## hexagonal titanium [P6_3/mmc], Ta substituting for Ti at the unstable stacking fault for 1/3[-12-10] slip on (10-10)
r2SCAN results
remark: this method probably overstates the magnetism
dNN(Ta), site closest to fault plane: 2.744 Å
shortest interatomic distance to Ta at a site far from the fault: 2.875 Å

## Ta interstitial in hydrogenated amorphous silicon carbonitride (a-SiCN:H, 39 at.% H), charge state q = 0, lowest-energy site per supercell, averaged over supercells
r2SCAN results
remark: this method missed its lab check; the glass is a bond-switching model
dNN of Ta: 1.88 Å